Calculations on an AB-type thermal ALD process for Ru on Ru(0001) (A = Ru(MeCp)2, B = N2H4) (doses: 10 Pa for 2 s then 100 Pa for 10 s, with 5 s purges) with a mean-field microkinetic model on optB88-vdW//rev-vdW-DF2 (worse than guessing on published processes) (remark: this model missed its lab check; the model has no sink for the precursor's carbon, so any that stays limits growth; self-limited growth) yield a net Ru loading per cycle at T = 400 °C of 1.5 atoms/nm². With a mean-field microkinetic model on r²SCAN+rVV10//rev-vdW-DF2 (worse than guessing on published processes), we obtain for RuSi deposition on (110)-oriented, Ru/Si-terminated CsCl-type RuSi by thermal ALD with RuCl4 dosed before SiH2Cl2 (doses: 10 Pa for 2 s then 100 Pa for 10 s, with 5 s purges) (remark: this model missed its lab check; growth from the precursor alone may be false; some by-products' volatility is assumed; the precursor may be bound too weakly, as this method favours another spin; self-limited growth, off the film's composition; the amount may depend on the film's assumed reach) a net Ru loading per cycle at T = 300 °C of 10 atoms/nm² and a net Si loading per cycle at T = 300 °C of 15 atoms/nm².